DFT results

| Crystal | Case | Functional | Remark | Result |
|---|---|---|---|---|
| monoclinic (P21/c) Hf0.5Zr0.5O2 with Gd on 6.25% and Sc on 6.25% of cation sites and compensating vacancies on 3.12% of O sites | stress-free, one quasi-random Hf14Zr14Gd2Sc2O62 cell | r2SCAN+rVV10 | - | Z*(Gd), mean 3.94 e; Z*(Hf), mean 5.11 e; Z*(Zr), mean 5.18 e; Z*(Sc), mean 3.93 e; Z*(O), mean -2.58 e |
| amorphous indium gallium zinc oxide with an atomic ratio of In:Ga:Zn = 2:1:3 | O atom (bonded to 1 In and 3 Zn; 3.51 Å from the defect) at an O vacancy (charge +2; the missing O was bonded to 2 In, 1 Ga and 1 Zn; nearest metals In at 2.2 Å, Ga at 2.3 Å, In at 2.3 Å, Zn at 2.9 Å and Zn at 3.4 Å) | r2SCAN | not checked against measurements; a learned potential made the glass; includes a lasting rearrangement of the glass; without the cell's charged background, about 0.2 eV higher per unit of positive charge; with the core hole its sign may differ | ΔE_B(O 1s, initial state) with respect to the pristine-film O average 0.51 eV; O 1s binding energy shift in the initial-state approximation, relative to the same atom without the defect 0.02 eV |
| silicon | Ge(i), charge +1, spin 1/2, about C3v symmetry, nucleus: Si with 4 Si at 2.35 to 2.36 Å, 5.76 Å from the atom with the most spin, mean of 3 alike | PBEsol on HSE06 geometries | this charge is never the stable one; probably depends on the cell's size | Voronoi spin population of the atom 0.005 electrons |
| clean TiN (100) facet | reaction HfCpCl3 → Hf(C5H5)Cl2* + Cl* (HfCpCl3 = trichloro(cyclopentadienyl)hafnium), 1.16 nm² cell | r2SCAN+rVV10 | not checked against measurements | adsorbed-product state energy with respect to the isolated reactants -2.48 eV |
| a-SiO2 with a surface OH coverage of 4.1 per nm² | reaction O-H* + HfCl4 → O-HfCl3* + HCl at a full inhibitor layer of butyl(dimethylamino)dimethylsilane (bound by SiMe2(nBu)(NMe2) + H* → SiC6H15* + C2H7N; 2.1 per nm²), 1.45 nm² cell | HSE06-D3(BJ)//r2SCAN+rVV10 | not checked against measurements; one patch of a glass that a learned potential made; the separated products may be too high; the slab has a lower form | reaction energy between isolated reactants and isolated products -0.08 eV |
| amorphous InGaZnO4 with 6.9 OH per nm² | surface Zn atom (bonded to 3 O, and to Cl of the adsorbate; 3.3 Å below the adsorbate-free surface's top heavy atom) beside reacted GaCl3 (split into Cl2Ga (on O) and Cl (on Zn)), coverage 0.86 per nm² | PBEsol ΔSCF on r2SCAN+rVV10 geometries | its lab check passed, but had no case like this; one small patch, and a learned potential made the glass; the surface is metastable, as it has a lower form; its calibration, in a metal, may not carry over; other products may be lower | BE(Zn 2p3/2) relative to E_vac of the surface prior to adsorption (single-line experimental calibration) 1025.99 eV |
| the second transition state in the aqueous cleavage of the Ge-Ge bond of GeH2F-GeH3 (a cluster model of germanium) by F⁻ | 3 further explicit waters, etchant at 1 mol/L, direct path with no adduct; at this point: H transfer | ωB97M-V/SMD//B3LYP-D4 | - | central Ge atomic charge (IAO) 1.23 e; IAO atomic charge on the departing Ge atom -0.24 e |
| an isolated pair of neutral B and W atoms | lowest electronic state found, the interaction energy over the bare nuclei's repulsion | scalar-relativistic r2SCAN | not checked against measurements | Coulomb screening factor for atoms 0.45 Å apart 0.0668; Coulomb screening factor for atoms 0.5 Å apart 0.0540; Coulomb screening factor for atoms 0.6 Å apart 0.0364 |